1. BaMgZn2Ga2 in P-3m1, (11-20) surface, 6.6 Å film: HSE06 calculated bandgap energy 0.00 eV
2. tetragonal CaGa3Mg (100) in I-4m2, No. 119, 8.5 Å film: PBEsol calculated bandgap energy 0.00 eV
3. fcc Ni (001), 12.1 Å film: PBEsol calculated bandgap energy 0.00 eV [measured: bulk Ni (Fm-3m): band gap = 0 eV (a metal, no gap)]
4. rhombohedral Al3As5BGa (11-20) in R3m, No. 160, 7.8 Å film: r2SCAN calculated bandgap energy 1.22 eV